Simulation summary

crystal	symmetry	method	calculated least direct gap [eV]
tetragonal CuGaSi2P4	I-4	r2SCAN+rVV10	1.11
La2Be2TiO7	P21	DFT (r2SCAN)	4.35